Simulation summary

Calculations on polar orthorhombic (Pca21) ZrO$_2$ with Mg on 3.12% of the cation sites and Nb on 6.25% of the cation sites (stress-free cell, one SQS of composition Zr$_{29}$Nb$_2$MgO$_{64}$, uniform +P to -P reversal, polar ↔ spacer layers) with r2SCAN (remark: the same calculation in r2SCAN+rVV10 missed its lab check; another path to the same state is lower; real films switch at far lower fields) yield an intrinsic coercive field from the path's steepest slope (forward) of 10.3 MV/cm and an intrinsic coercive field from the path's steepest slope (backward) of 10.7 MV/cm. Calculations on polar orthorhombic (Pca21) Hf$_{0.75}$Zr$_{0.25}$O$_2$ with Ba on 3.12% of the cation sites and compensating vacancies on 1.56% of the O sites (no applied stress, one quasirandom Hf$_{23}$Zr$_8$BaO$_{63}$ supercell, single-domain homogeneous reversal by way of the T phase (P4_2/nmc)) with PBEsol (remark: the same calculation in r2SCAN+rVV10 missed its lab check; real films switch at far lower fields) yield an intrinsic coercive field from the path's steepest slope (forward) of 13.1 MV/cm and an intrinsic coercive field from the path's steepest slope (backward) of 8.2 MV/cm.